the aqueous equilibrium [Ag(C3H4N2)(H2O)2]⁺ ⇌ [Ag(C3H4N2)(OH)] + H2O + H⁺, ligand, in any protonation state: pyrazole
functional: ωB97M-V/SMD//B3LYP-D4 with 12 explicit outer waters
remark: this method missed its lab check; the method's mean absolute error on like measurements is 1.6 log units
negative base-10 logarithm of the acid dissociation constant at 25 °C: 10.6
standard Gibbs free energy of reaction at 25 °C: 60.5 kJ mol⁻¹

clean (10-10)-oriented GaN surface, reaction Ge (adatom) + Ga (top layer) → Ge (top layer) + Ga (adatom) (an adatom's exchange into the top layer), 1.32 nm² cell
functional: transition-state theory on HSE06-D3(BJ)//r2SCAN+rVV10
remark: not checked against measurements
log10[k(700 °C)/s⁻¹]: 5.5
log10[k(900 °C)/s⁻¹]: 6.7
log10[k(1100 °C)/s⁻¹]: 7.6